With HSE06-D3(BJ)//r2SCAN+rVV10, we obtain for a neutral Sn atom on Si's site in H-covered Si(001)-2×1 (2.36 nm² cell) (remark: r2SCAN+rVV10 missed its lab check) a segregation energy from the ninth atomic layer to the top atomic layer (negative if favourable) of -0.07 eV, a segregation energy from the ninth atomic layer to the second atomic layer (negative if favourable) of -0.12 eV, a segregation energy from the ninth atomic layer to the third atomic layer (between the dimer rows) (negative if favourable) of -0.24 eV, a segregation energy from the ninth atomic layer to the third atomic layer (under a dimer row) (negative if favourable) of 0.14 eV, a segregation energy from the ninth atomic layer to the fourth atomic layer (between the dimer rows) (negative if favourable) of -0.19 eV and a segregation energy from the ninth atomic layer to the fourth atomic layer (under a dimer row) (negative if favourable) of 0.20 eV.
With PBEsol + Boltzmann transport with a constant mean free path, we obtain for Li<sub>2</sub>Pt intermetallic [No. 191] (r2SCAN structure) (remark: the same calculation in r2SCAN missed its lab check; the lattice has imaginary phonons at 295 K in one or more functionals; so anisotropic that a polycrystal's value can lie far from the mean) an apparent carrier density from the size of the mean Hall coefficient at 295 K of 2.17 ×10²² cm⁻³ and a Hall mobility at 295 K per nm of mean free path of 2.18 cm²/(V s).
Calculations on the gas-phase reaction CH2NH → CHNH + H with a collision-limit estimate on CCSD(T)//PBE0-D3(BJ) with Lindemann falloff (remark: not checked against measurements) yield a log10 of an upper bound on the rate constant in s⁻¹ (300 °C, in 100 Pa of N2) of -23.4.
With rev-vdW-DF2, we obtain for Si<sub>2</sub>Cl<sub>6</sub>* on Co/Si-terminated CoSi<sub>2</sub>(110) (remark: this method missed its lab check) an adsorption energy (negative if bound) of -0.58 eV and a formation energy (against HCl(g), SiH4(g) and H2(g)) of -5.33 eV.
Calculations on interstitial H near the a-Al<sub>2</sub>O<sub>3</sub>/a-InGaZnO<sub>4</sub> interface (5.2 Å into the amorphous Al2O3 from interface 2, bonded to 1 O at charge +1, bonded to 3 Al at charge -1) with r2SCAN meta-GGA (remark: one site in one model; one charge is only metastable; the same calculation in HSE06 missed its lab check) yield a transition level above valence band of amorphous InGaZnO4 (+1/0) of 4.47 eV.
Calculations on an N atom (bonded to N and C, and to 2 Ru of the surface) of intact adsorbed benzotriazole on uncovered (0001) face of ruthenium (coverage 0.99 per nm²) with RPBE ΔSCF on r2SCAN+rVV10 geometries (remark: its lab check passed, but had no case like this) yield a core-level N 1s binding energy (from the Fermi level, calibrated to one measured line) of 398.88 eV.
Calculations on BH adsorbed on the Rh(111) surface precovered with 13.9 × 10^14 F atoms/cm² (1.01 nm² cell) with optB88-vdW//rev-vdW-DF2 (remark: the same calculation in rev-vdW-DF2 missed its lab check on clean surfaces; an adsorbed state may be short-lived) yield a formation energy (against BH3(g) and H2(g)) of -0.66 eV and a change in adsorption energy from the clean surface (positive if weaker) of 1.18 eV.
With r2SCAN+rVV10, we obtain for the reaction O-H* + Ru(EtCp)(dmpd) → O-Ru(EtCp)* + Hdmpd (Ru(EtCp)(dmpd) = (2,4-dimethylpentadienyl)(ethylcyclopentadienyl)ruthenium) at a full inhibitor layer of butylphosphonic acid (bound by BuPO3H2 + OH* → PC4H10O3* + H2O; 0.7 per nm²) on methylated amorphous SiO2 (a model of SiOCH), with 2.8 Si-CH3 and 1.4 OH per nm² (1.45 nm² cell) (remark: not checked against measurements; one patch of a glass that a learned potential made; the slab may have a lower form; the top may be a constrained point on the way into the layer) a transition-state energy (relative to the separated reactants) of 1.34 eV and a shift of the transition-state energy by the inhibitor (inhibited less uninhibited surface, each at its best site) of 0.91 eV.